First-principles data

| Formula | Space group | System | Functional | Remark | Anisotropic ¹⁹⁵Pt hyperfine coupling constant b (A∥ = a + 2b) [MHz] |
|---|---|---|---|---|---|
| diamond cubic Si | - | Te_Si-Pt_Si complex, charge +1, spin 1/2, about Cs symmetry, nucleus: Pt with 3 Si at 2.32 to 2.33 Å and 1 Te at 2.59 Å, part of the defect and with the most spin | HSE06 hybrid DFT | transition-metal guests' couplings missed their lab check; the orbital term is left out, and may be large | 298 |
| wurtzite ZnO | P63mc | Pt on Zn's site, charge -1, spin 1/2, about Cs symmetry, nucleus: Pt with 3 O at 2.04 to 2.29 Å and 2 Zn at 2.67 to 2.68 Å, part of the defect and with the most spin | PBEsol on HSE06 geometries | transition-metal guests' couplings missed their lab check; the orbital term is left out, and may be large | -153 |